Relaxed structures from a DFT study of AlCl3 adsorbed on Al/Ni-terminated NiAl(110) precovered with 3.0 (EtCp) per nm²

They can include metastable forms and reference structures, such as a clean host or a free molecule. Learned potentials proposed many of the starting structures, and made any amorphous part.

A slab (Al57C35Cl3H45Ni56), relaxed in rev-vdW-DF2 with the first 56 atoms held:
196
Lattice="14.112 0 0 -4.704 11.6418 0 0 0 27.5" pbc="T T F"
Ni 0 0 6
Ni 7.056 0 6
Al 4.704 0.832 6
Al 11.76 0.832 6
Ni 2.352 1.663 6
Ni 9.408 1.663 6
Al 0 2.495 6
Al 7.056 2.495 6
Ni 4.704 3.326 6
Ni 11.76 3.326 6
Al 2.352 4.158 6
Al 9.408 4.158 6
Ni 0 4.989 6
Ni 7.056 4.989 6
Al -2.352 5.821 6
Al 4.704 5.821 6
Ni 2.352 6.652 6
Ni 9.408 6.652 6
Al 0 7.484 6
Al 7.056 7.484 6
Ni -2.352 8.316 6
Ni 4.704 8.316 6
Al 2.352 9.147 6
Al 9.408 9.147 6
Ni 0 9.979 6
Ni 7.056 9.979 6
Al -2.352 10.81 6
Al 4.704 10.81 6
Ni 3.528 0 8.037
Ni 10.584 0 8.037
Al 1.176 0.832 8.037
Al 8.232 0.832 8.037
Ni 5.88 1.663 8.037
Ni 12.936 1.663 8.037
Al 3.528 2.495 8.037
Al 10.584 2.495 8.037
Ni 1.176 3.326 8.037
Ni 8.232 3.326 8.037
Al -1.176 4.158 8.037
Al 5.88 4.158 8.037
Ni 3.528 4.989 8.037
Ni 10.584 4.989 8.037
Al 1.176 5.821 8.037
Al 8.232 5.821 8.037
Ni -1.176 6.652 8.037
Ni 5.88 6.652 8.037
Al 3.528 7.484 8.037
Al 10.584 7.484 8.037
Ni 1.176 8.316 8.037
Ni 8.232 8.316 8.037
Al -1.176 9.147 8.037
Al 5.88 9.147 8.037
Ni -3.528 9.979 8.037
Ni 3.528 9.979 8.037
Al 1.176 10.81 8.037
Al 8.232 10.81 8.037
Al 4.704 0.837 10.004
Al -0.009 2.505 10.021
Al 7.05 2.491 10.001
Ni 11.769 3.331 9.993
Al 9.421 4.142 10.022
Ni -0.018 5.014 10.05
Ni 2.37 11.615 10.038
Ni 0.001 0.012 10.086
Al 11.741 0.819 10.072
Ni 9.429 1.633 10.063
Ni 2.343 1.679 10.104
Ni 4.675 3.323 10.06
Al 2.382 4.183 10.079
Ni 7.07 5.005 10.056
Al -2.332 5.842 10.061
Al 4.701 5.803 10.087
Ni 2.342 6.67 10.061
Ni 9.399 6.656 10.062
Al -0.017 7.493 10.126
Al 7.072 7.481 10.056
Ni -2.349 8.333 10.124
Ni 4.734 8.331 10.08
Al 2.344 9.142 10.077
Al 9.403 9.157 10.084
Ni -0.032 9.956 10.055
Ni 7.041 9.961 10.129
Al -2.39 10.821 10.073
Al 4.708 10.804 10.131
Ni 3.55 0.09 11.918
Ni 5.887 1.67 11.928
Ni 12.941 1.694 11.949
Ni 1.139 3.347 11.923
Ni 8.228 3.266 11.911
Ni 10.594 4.976 11.934
Ni 5.944 6.596 12.007
Al 3.589 7.457 12.025
Al 1.11 10.863 12.039
Al 8.192 0.861 12.101
Al 10.612 2.565 12.119
Al -1.201 4.113 12.134
Al 5.913 4.096 12.058
Al 8.302 5.7 12.138
Al 1.163 5.811 12.057
Al 10.569 7.454 12.09
Ni 1.267 8.261 12.14
Ni 8.265 8.272 12.061
Al 5.886 9.121 12.142
Al -1.219 9.236 12.124
Ni -3.617 10.039 12.093
Ni 3.394 10.014 12.125
Al 8.205 10.866 12.119
Ni 10.571 0.122 12.182
Al 1.13 0.917 12.228
Al 3.578 2.504 12.207
Ni 3.565 4.973 12.213
Ni -1.223 6.578 12.189
C 7.354 6.643 13.935
H 6.238 6.738 13.903
C 0.986 7.312 14.05
C 3.564 10.974 14.047
C 9.485 0.196 14.123
C -0.275 6.514 14.143
C -1.35 7.466 14.138
C 0.639 8.71 14.08
C -0.825 8.84 14.142
C 3.981 9.6 14.089
C 5.905 10.943 14.135
H -1.84 11.569 14.09
H 1.894 3.972 14.244
C 5.447 9.543 14.152
C -2.927 11.59 14.228
C 2.976 3.914 14.328
C 8.176 7.787 14.29
H 7.806 8.804 14.311
H -3.327 9.393 14.407
C -3.733 10.399 14.379
H 7.69 4.46 14.459
C 3.834 5.025 14.507
C 8.038 5.492 14.485
H 1.891 6.956 14.542
H 3.373 8.81 14.533
H 1.289 9.464 14.527
H 2.618 11.315 14.475
H 3.507 6.053 14.622
H -2.319 7.212 14.573
H 6.852 11.245 14.578
C 1.017 1.038 14.749
H 8.746 2.175 14.651
C 3.696 2.723 14.716
H 0.174 4.431 14.666
H 1.331 2.07 14.845
H -1.264 9.585 14.812
H 3.267 1.741 14.854
H 6.675 1.941 14.87
H 10.476 1.946 14.864
H 5.896 8.831 14.854
C 9.501 1.444 14.988
H -1.425 4.997 15.095
C -0.368 5.308 15.059
C 9.245 7.318 15.098
C 9.198 10.797 15.079
C 4.946 3.086 15.208
C 5.037 4.522 15.172
H 5.994 5.047 15.165
C 9.163 5.923 15.218
H 4.928 0.245 15.328
C -0.185 0.538 15.294
H 10.775 4.535 15.326
H 12.63 2.226 15.438
H 8.457 10.121 15.501
H 9.95 7.956 15.627
C 5.971 2.124 15.707
C 10.031 4.997 16.008
C 12.962 1.379 16.069
C 5.378 0.793 16.174
H 12.066 0.79 16.315
H 9.402 4.163 16.362
C 9.275 1.09 16.465
H 6.559 2.593 16.514
C 0.14 5.656 16.464
H 1.225 5.831 16.474
H 6.148 0.146 16.619
H 8.288 0.634 16.621
H 10.027 0.37 16.822
H -0.353 6.562 16.847
H 4.597 0.953 16.933
H 11.378 6.479 16.895
Cl 4.3 7.269 16.947
H 9.332 1.988 17.097
H 0.372 2.508 17.171
H -0.059 4.835 17.166
Al 4.724 5.156 17.17
C 10.721 5.652 17.203
C -0.535 1.918 17.369
H 11.342 4.925 17.745
H 12.861 2.558 17.906
H 9.976 6.055 17.903
H -0.251 1.09 18.036
Cl 3.114 4.052 18.032
Cl 6.627 4.846 18.11

A slab (Al57C35Cl3H45Ni56), relaxed in rev-vdW-DF2 with the first 56 atoms held:
196
Lattice="14.112 0 0 -4.704 11.6418 0 0 0 27.5" pbc="T T F"
Ni 0 0 6
Ni 7.056 0 6
Al 4.704 0.832 6
Al 11.76 0.832 6
Ni 2.352 1.663 6
Ni 9.408 1.663 6
Al 0 2.495 6
Al 7.056 2.495 6
Ni 4.704 3.326 6
Ni 11.76 3.326 6
Al 2.352 4.158 6
Al 9.408 4.158 6
Ni 0 4.989 6
Ni 7.056 4.989 6
Al -2.352 5.821 6
Al 4.704 5.821 6
Ni 2.352 6.652 6
Ni 9.408 6.652 6
Al 0 7.484 6
Al 7.056 7.484 6
Ni -2.352 8.316 6
Ni 4.704 8.316 6
Al 2.352 9.147 6
Al 9.408 9.147 6
Ni 0 9.979 6
Ni 7.056 9.979 6
Al -2.352 10.81 6
Al 4.704 10.81 6
Ni 3.528 0 8.037
Ni 10.584 0 8.037
Al 1.176 0.832 8.037
Al 8.232 0.832 8.037
Ni 5.88 1.663 8.037
Ni 12.936 1.663 8.037
Al 3.528 2.495 8.037
Al 10.584 2.495 8.037
Ni 1.176 3.326 8.037
Ni 8.232 3.326 8.037
Al -1.176 4.158 8.037
Al 5.88 4.158 8.037
Ni 3.528 4.989 8.037
Ni 10.584 4.989 8.037
Al 1.176 5.821 8.037
Al 8.232 5.821 8.037
Ni -1.176 6.652 8.037
Ni 5.88 6.652 8.037
Al 3.528 7.484 8.037
Al 10.584 7.484 8.037
Ni 1.176 8.316 8.037
Ni 8.232 8.316 8.037
Al -1.176 9.147 8.037
Al 5.88 9.147 8.037
Ni -3.528 9.979 8.037
Ni 3.528 9.979 8.037
Al 1.176 10.81 8.037
Al 8.232 10.81 8.037
Al 4.71 0.833 10.003
Al -0.006 2.502 10.021
Al 7.059 2.486 10.002
Ni 11.773 3.325 9.995
Al 9.424 4.137 10.023
Ni 2.376 11.609 10.039
Ni 0.004 0.007 10.086
Al 11.745 0.814 10.074
Ni 9.434 1.627 10.065
Ni 2.345 1.674 10.104
Ni 4.686 3.32 10.061
Al 2.386 4.177 10.078
Ni -0.014 5.011 10.051
Ni 7.077 5.001 10.056
Al -2.331 5.835 10.061
Al 4.704 5.797 10.08
Ni 9.399 6.647 10.067
Ni 2.344 6.665 10.06
Al -0.012 7.489 10.126
Al 7.073 7.477 10.059
Ni -2.348 8.328 10.12
Ni 4.731 8.329 10.076
Al 2.344 9.136 10.076
Al 9.403 9.151 10.083
Ni -0.029 9.954 10.051
Ni 7.044 9.959 10.133
Al -2.388 10.818 10.071
Al 4.712 10.798 10.13
Ni 3.556 0.083 11.915
Ni 5.899 1.659 11.93
Ni 12.952 1.688 11.95
Ni 1.143 3.34 11.923
Ni 8.242 3.259 11.917
Ni 10.593 4.964 11.935
Ni 5.936 6.574 11.994
Al 3.592 7.445 12.025
Al 1.116 10.853 12.037
Al 8.202 0.853 12.105
Al 10.621 2.551 12.123
Al -1.194 4.107 12.139
Al 5.933 4.085 12.065
Al 1.169 5.802 12.062
Al 10.576 7.444 12.088
Ni 1.275 8.25 12.146
Ni 8.271 8.26 12.064
Al 5.893 9.099 12.139
Al -1.215 9.231 12.115
Ni -3.612 10.032 12.086
Ni 3.398 10.001 12.118
Al 8.212 10.861 12.124
Ni 10.577 0.101 12.182
Al 1.141 0.911 12.233
Al 3.594 2.495 12.186
Ni 3.59 4.958 12.208
Al 8.3 5.693 12.163
Ni -1.215 6.572 12.176
H 6.266 6.679 13.942
C 7.376 6.612 14.012
C 3.566 10.951 14.037
C 9.493 0.166 14.111
C -0.28 6.509 14.134
C 0.982 7.304 14.062
C -1.356 7.462 14.105
C 0.639 8.702 14.085
C -0.825 8.837 14.129
C 5.441 9.507 14.148
C 3.975 9.575 14.081
C 5.908 10.904 14.124
H -1.815 11.575 14.1
H 1.93 3.893 14.165
C -2.902 11.604 14.242
C 3.014 3.868 14.261
C 8.184 7.782 14.292
H 7.789 8.79 14.303
C -3.715 10.414 14.349
H -3.306 9.408 14.365
C 3.828 5.008 14.49
H -2.324 7.213 14.543
H 3.362 8.789 14.524
H 1.287 9.456 14.535
H 2.624 11.298 14.469
H 7.758 4.451 14.557
C 8.095 5.486 14.557
H 3.459 6.022 14.591
H 1.878 6.943 14.57
H 6.852 11.202 14.575
H 8.766 2.138 14.683
C 3.75 2.701 14.691
C 1.047 1.04 14.787
H 3.348 1.703 14.799
H -1.267 9.575 14.804
H 10.496 1.893 14.883
H 1.371 2.066 14.919
H 0.376 4.556 14.855
H -1.359 4.825 14.908
H 5.883 8.796 14.853
C 9.518 1.395 15.001
H 6.755 2.029 15.036
C 9.21 10.8 15.045
C -0.386 5.32 15.07
C 9.3 7.351 15.057
C 5.002 4.542 15.23
C 9.257 5.959 15.209
H 5.03 0.267 15.342
C -0.169 0.534 15.299
C 4.956 3.102 15.253
H 5.939 5.099 15.308
H 12.618 2.197 15.424
H 10.483 4.225 15.4
H 8.461 10.117 15.441
H 10.027 8.004 15.536
C 5.981 2.174 15.816
C 10.209 5.115 15.994
C 12.952 1.355 16.061
C 5.406 0.815 16.224
H 11.137 5.681 16.169
H 12.063 0.748 16.284
C 9.298 1.002 16.468
C -0.252 5.78 16.529
H 8.304 0.559 16.618
H 6.167 0.188 16.71
H 6.485 2.654 16.672
H 0.743 6.207 16.723
H 10.037 0.255 16.795
H -1.004 6.548 16.77
H 4.572 0.937 16.931
Cl 3.997 7.26 16.938
H 9.38 1.877 17.126
H 0.298 2.53 17.197
H 8.698 4.119 17.226
H -0.384 4.935 17.218
Al 4.382 5.14 17.177
C 9.632 4.685 17.35
C -0.589 1.906 17.375
Cl 2.645 4.032 17.744
H 12.774 2.517 17.9
H 10.351 4.06 17.901
H -0.288 1.085 18.042
H 9.395 5.563 17.969
Cl 6.063 4.792 18.446

A slab (Al57C35Cl3H45Ni56), relaxed in rev-vdW-DF2 with the first 56 atoms held:
196
Lattice="14.112 0 0 -4.704 11.6418 0 0 0 27.5" pbc="T T F"
Ni 0 0 6
Ni 7.056 0 6
Al 4.704 0.832 6
Al 11.76 0.832 6
Ni 2.352 1.663 6
Ni 9.408 1.663 6
Al 0 2.495 6
Al 7.056 2.495 6
Ni 4.704 3.326 6
Ni 11.76 3.326 6
Al 2.352 4.158 6
Al 9.408 4.158 6
Ni 0 4.989 6
Ni 7.056 4.989 6
Al -2.352 5.821 6
Al 4.704 5.821 6
Ni 2.352 6.652 6
Ni 9.408 6.652 6
Al 0 7.484 6
Al 7.056 7.484 6
Ni -2.352 8.316 6
Ni 4.704 8.316 6
Al 2.352 9.147 6
Al 9.408 9.147 6
Ni 0 9.979 6
Ni 7.056 9.979 6
Al -2.352 10.81 6
Al 4.704 10.81 6
Ni 3.528 0 8.037
Ni 10.584 0 8.037
Al 1.176 0.832 8.037
Al 8.232 0.832 8.037
Ni 5.88 1.663 8.037
Ni 12.936 1.663 8.037
Al 3.528 2.495 8.037
Al 10.584 2.495 8.037
Ni 1.176 3.326 8.037
Ni 8.232 3.326 8.037
Al -1.176 4.158 8.037
Al 5.88 4.158 8.037
Ni 3.528 4.989 8.037
Ni 10.584 4.989 8.037
Al 1.176 5.821 8.037
Al 8.232 5.821 8.037
Ni -1.176 6.652 8.037
Ni 5.88 6.652 8.037
Al 3.528 7.484 8.037
Al 10.584 7.484 8.037
Ni 1.176 8.316 8.037
Ni 8.232 8.316 8.037
Al -1.176 9.147 8.037
Al 5.88 9.147 8.037
Ni -3.528 9.979 8.037
Ni 3.528 9.979 8.037
Al 1.176 10.81 8.037
Al 8.232 10.81 8.037
Al 11.746 0.84 10.047
Al 4.716 0.866 10.046
Ni 11.779 3.368 10.039
Al 9.401 4.177 9.993
Al 11.742 5.844 10.017
Ni 2.313 6.622 10.044
Ni 9.361 6.654 10.027
Al -0.023 7.496 10.039
Al 7.035 7.495 10.028
Al 2.362 9.177 10.041
Al 9.417 9.175 10.023
Ni -0.03 9.977 10.038
Ni 7.037 0.029 10.098
Ni 14.097 0.029 10.074
Ni 2.305 1.652 10.078
Ni 9.407 1.683 10.054
Al 0.009 2.525 10.058
Al 7.046 2.535 10.124
Ni 4.731 3.372 10.128
Al 2.333 4.146 10.058
Ni 0.008 4.989 10.071
Ni 7.047 4.991 10.122
Al 4.665 5.821 10.059
Ni -2.329 8.367 10.125
Ni 4.708 8.358 10.074
Ni 7.029 10.012 10.119
Al -2.388 10.812 10.052
Al 4.679 10.816 10.139
Ni 12.945 1.712 11.928
Ni 10.527 5.011 11.931
Ni -1.223 6.622 11.92
Ni 5.845 6.659 11.929
Ni 1.166 8.331 11.897
Ni 8.235 8.361 11.884
Ni -1.203 11.624 11.9
Al 3.534 2.434 12.026
Al 10.642 2.543 12.046
Ni 8.399 3.477 12.035
Ni 3.428 4.971 12.045
Al 3.508 7.484 12.047
Ni -3.537 9.937 12.017
Ni 10.582 0.133 12.092
Al 8.233 0.92 12.056
Ni 5.878 1.708 12.149
Ni 1.137 3.335 12.095
Al 10.559 7.454 12.079
Al 1.091 10.822 12.079
Al -1.216 4.188 12.226
Al 1.094 5.904 12.22
Al 5.909 9.087 12.206
Ni 3.358 9.958 12.178
Al 8.247 10.873 12.183
Al 1.133 0.84 12.257
Al 5.848 4.222 12.339
Al 8.177 5.944 12.255
Al -1.154 9.131 12.446
H -3.371 9.627 13.834
C 9.373 0.27 13.937
C 2.199 4.825 13.89
H 3.33 4.83 13.872
C -3.944 10.597 13.957
C 3.546 10.951 14.056
C 5.889 11.155 14.056
C 5.931 2.203 14.21
C 1.528 3.566 14.228
Al 9.498 4.2 14.239
C 5.555 9.739 14.212
H 6.882 1.677 14.338
H 2.06 2.618 14.255
H -0.201 7.848 14.278
C 4.094 9.65 14.257
H 2.547 0.225 14.372
H 9.306 1.253 14.41
C 1.468 0.111 14.472
C 5.965 3.65 14.509
C -0.942 8.621 14.533
H 2.592 11.24 14.505
H 6.787 11.6 14.464
H 6.888 4.226 14.554
H 8.248 9.682 14.639
C 1.515 5.846 14.663
H 1.83 6.879 14.722
C 8.916 10.545 14.668
Cl 8.537 6.189 14.847
H -2.738 7.267 14.831
H 3.727 7.605 14.8
H 6.157 9.076 14.842
C 4.782 1.708 14.931
Cl 11.618 4.307 14.882
H 4.471 0.665 14.951
H 2.325 8.696 14.954
C 3.414 8.619 15.105
C 0.548 3.864 15.206
C -2.179 8.147 15.154
H 0.448 10.262 15.262
C 4.925 3.944 15.413
H 5.09 6.063 15.442
C -0.488 9.718 15.393
C 0.688 0.658 15.51
C 0.559 5.23 15.504
C 4.192 2.752 15.64
C 8.892 11.584 15.631
H -0.104 3.139 15.684
Cl 8.826 2.959 15.93
C 4.754 5.253 16.114
H 1.003 1.469 16.16
H -1.072 6.43 16.209
H 11.84 1.001 16.278
H 3.316 2.674 16.285
H 3.689 5.43 16.343
C -2.467 8.926 16.259
C -1.412 9.902 16.395
C -0.216 5.869 16.614
H 9.545 8.725 16.631
C 3.755 8.825 16.59
C 12.524 0.213 16.65
H 4.838 8.743 16.765
H 7.199 10.951 16.772
H 0.966 7.681 16.9
H 3.429 9.82 16.929
H -0.648 5.067 17.236
H 6.648 5.154 17.2
H 3.253 8.069 17.209
C 10.491 8.735 17.2
H -1.373 10.666 17.175
H 10.618 6.558 17.337
C 5.579 5.302 17.412
C 0.62 6.814 17.481
H -0.507 1.611 17.941
H 1.499 6.3 17.903
H 5.454 6.274 17.912
H -3.68 9.595 17.887
C 13.064 0.656 18.013
C 10.595 7.431 18.006
H 5.26 4.513 18.108
H 0.019 7.207 18.314
H 9.049 11.549 18.431
H -2.6 7.416 18.614
H 12.239 0.801 18.724
H 9.734 7.316 18.682

A slab (Al57C35Cl3H45Ni56), relaxed in rev-vdW-DF2 with the first 56 atoms held:
196
Lattice="14.112 0 0 -4.704 11.6418 0 0 0 27.5" pbc="T T F"
Ni 0 0 6
Ni 7.056 0 6
Al 4.704 0.832 6
Al 11.76 0.832 6
Ni 2.352 1.663 6
Ni 9.408 1.663 6
Al 0 2.495 6
Al 7.056 2.495 6
Ni 4.704 3.326 6
Ni 11.76 3.326 6
Al 2.352 4.158 6
Al 9.408 4.158 6
Ni 0 4.989 6
Ni 7.056 4.989 6
Al -2.352 5.821 6
Al 4.704 5.821 6
Ni 2.352 6.652 6
Ni 9.408 6.652 6
Al 0 7.484 6
Al 7.056 7.484 6
Ni -2.352 8.316 6
Ni 4.704 8.316 6
Al 2.352 9.147 6
Al 9.408 9.147 6
Ni 0 9.979 6
Ni 7.056 9.979 6
Al -2.352 10.81 6
Al 4.704 10.81 6
Ni 3.528 0 8.037
Ni 10.584 0 8.037
Al 1.176 0.832 8.037
Al 8.232 0.832 8.037
Ni 5.88 1.663 8.037
Ni 12.936 1.663 8.037
Al 3.528 2.495 8.037
Al 10.584 2.495 8.037
Ni 1.176 3.326 8.037
Ni 8.232 3.326 8.037
Al -1.176 4.158 8.037
Al 5.88 4.158 8.037
Ni 3.528 4.989 8.037
Ni 10.584 4.989 8.037
Al 1.176 5.821 8.037
Al 8.232 5.821 8.037
Ni -1.176 6.652 8.037
Ni 5.88 6.652 8.037
Al 3.528 7.484 8.037
Al 10.584 7.484 8.037
Ni 1.176 8.316 8.037
Ni 8.232 8.316 8.037
Al -1.176 9.147 8.037
Al 5.88 9.147 8.037
Ni -3.528 9.979 8.037
Ni 3.528 9.979 8.037
Al 1.176 10.81 8.037
Al 8.232 10.81 8.037
Al 4.705 0.836 10.003
Al -0.009 2.503 10.021
Al 7.052 2.49 10
Ni 11.77 3.329 9.993
Al 9.422 4.141 10.022
Ni -0.017 5.012 10.05
Ni 2.371 11.612 10.038
Ni 0.002 0.011 10.086
Al 11.742 0.817 10.073
Ni 9.43 1.632 10.063
Ni 2.344 1.678 10.105
Ni 4.675 3.321 10.061
Al 2.382 4.181 10.08
Ni 7.071 5.004 10.055
Al -2.332 5.84 10.061
Al 4.702 5.802 10.087
Ni 2.343 6.669 10.061
Ni 9.399 6.654 10.062
Al -0.016 7.492 10.126
Al 7.072 7.48 10.056
Ni -2.348 8.331 10.124
Ni 4.735 8.33 10.08
Al 2.344 9.14 10.077
Al 9.403 9.156 10.083
Ni -0.032 9.955 10.054
Ni 7.041 9.96 10.13
Al -2.39 10.82 10.074
Al 4.709 10.802 10.131
Ni 3.552 0.088 11.916
Ni 5.889 1.667 11.927
Ni 12.943 1.692 11.949
Ni 1.139 3.344 11.923
Ni 8.23 3.264 11.911
Ni 10.594 4.974 11.933
Ni 5.947 6.594 12.008
Al 3.59 7.455 12.025
Al 1.111 10.86 12.038
Al 8.194 0.859 12.101
Al 10.614 2.563 12.12
Al -1.201 4.111 12.133
Al 5.915 4.094 12.057
Al 8.303 5.698 12.139
Al 1.163 5.809 12.055
Al 10.569 7.452 12.089
Ni 1.266 8.258 12.141
Ni 8.266 8.271 12.06
Al 5.887 9.119 12.142
Al -1.219 9.236 12.125
Ni -3.618 10.036 12.093
Ni 3.395 10.01 12.124
Al 8.205 10.865 12.12
Ni 10.571 0.12 12.183
Al 1.132 0.914 12.232
Al 3.58 2.5 12.211
Ni 3.565 4.971 12.214
Ni -1.225 6.576 12.187
C 7.353 6.639 13.935
H 6.237 6.734 13.903
C 0.981 7.302 14.05
C 3.561 10.968 14.046
C 9.481 0.192 14.123
C -0.282 6.508 14.142
C -1.354 7.462 14.137
C 0.637 8.702 14.082
C -0.826 8.835 14.143
C 3.981 9.595 14.088
C 5.903 10.941 14.135
H -1.851 11.576 14.099
H 1.888 3.983 14.24
C 5.447 9.54 14.152
C -2.938 11.597 14.238
C 2.971 3.921 14.317
C 8.174 7.784 14.289
H 7.803 8.801 14.305
H -3.332 9.397 14.403
C -3.74 10.403 14.383
H 7.691 4.457 14.463
C 3.834 5.027 14.501
C 8.037 5.489 14.489
H 1.885 6.943 14.542
H 3.374 8.803 14.532
H 1.289 9.453 14.53
H 2.614 11.306 14.473
H 3.512 6.055 14.622
H -2.325 7.209 14.571
H 6.848 11.245 14.578
H 8.741 2.171 14.65
C 3.685 2.724 14.698
H 0.158 4.42 14.654
C 1.006 1.038 14.77
H 3.25 1.745 14.839
H 6.662 1.93 14.849
H -1.264 9.581 14.814
H 10.47 1.941 14.868
H 1.316 2.072 14.871
H 5.897 8.829 14.854
C 9.494 1.439 14.989
H -1.438 4.99 15.086
C -0.38 5.297 15.051
C 9.242 7.317 15.1
C 9.19 10.793 15.086
C 4.937 3.079 15.193
C 5.034 4.514 15.165
H 5.993 5.035 15.162
C 9.159 5.923 15.223
H 4.912 0.236 15.297
C -0.195 0.532 15.311
H 10.768 4.531 15.343
H 12.62 2.22 15.473
H 8.45 10.113 15.502
H 9.946 7.958 15.628
C 5.959 2.111 15.688
C 10.025 5 16.021
C 5.36 0.779 16.147
C 12.951 1.365 16.094
H 12.054 0.774 16.33
H 9.394 4.172 16.382
C 9.263 1.084 16.464
H 6.548 2.574 16.496
C 0.131 5.634 16.458
H 1.216 5.806 16.468
H 6.128 0.128 16.59
H 8.274 0.631 16.617
H 10.011 0.361 16.823
H -0.36 6.539 16.848
H 4.579 0.937 16.905
H 11.375 6.487 16.895
Cl 4.309 7.253 16.953
H 9.321 1.981 17.098
H 0.358 2.479 17.214
H -0.071 4.808 17.154
Al 4.721 5.138 17.167
C 10.717 5.663 17.21
C -0.55 1.887 17.402
H 11.337 4.94 17.758
H 12.844 2.521 17.945
H 9.973 6.074 17.907
Cl 3.105 4.035 18.019
H -0.268 1.051 18.059
Cl 6.621 4.814 18.109
